Simulation summary

Q: What does one-shot HSE06 on r2SCAN+rVV10 orbitals and geometries give for a self-supporting (110)-cut sheet of orthorhombic HfO2 (polar space group Pmn2_1, No. 31) made up of 4 layers of cations (orientation given in the axes of a 3.4 × 5.1 × 3.8 Å cell, both faces clean) (remark: not checked against measurements; the k-mesh can miss a band edge)?
A: The mean ionization potential (IP) of the top and bottom surfaces is 7.60 eV, the mean of the top- and bottom-surface EAs is 2.31 eV and the calculated band-gap energy (counting any surface states) is 5.29 eV.

Q: What does one-shot HSE06 on r2SCAN+rVV10 orbitals and geometries give for a slab model of the orthorhombic Pca21 ZrO2 (011) surface (free-standing, 8 cation layers) (spontaneous polarization along c, positive termination takes up 1 OH⁻ and negative termination 1 H⁺, both per 38 Å²) (remark: not checked against measurements; sensitive to the arrangement of H; the k-mesh can miss a band edge)?
A: The ionization energy at the positive polar face is 7.67 eV, the IP (P⁻ surface) is 6.53 eV, the electron affinity χ of the positively poled surface is 2.66 eV, the electron affinity (EA) on the face with negative polarisation charge is 1.52 eV and the calculated band-gap energy (counting any surface states) is 5.01 eV.

Task: estimate the HSE06 on r2SCAN+rVV10 geometries result for a slab model of the orthorhombic Pca21 Hf0.5Zr0.5O2 (001) surface (free-standing, 6 cation layers) (polar axis: c, cation order: alternating Hf/Zr planes, cell: 1×2 (53 Å²), adsorbates per cell: 2 OH⁻ (positive face) and 2 H⁺ (negative face)) (remark: this method missed its lab check; sensitive to the arrangement of H; the k-mesh can miss a band edge).
Answer: ionization energy (IE) from the bulk VBM at the face with positive polarization charge 7.53 eV and ionization energy from the bulk VBM at the negative polar surface 6.47 eV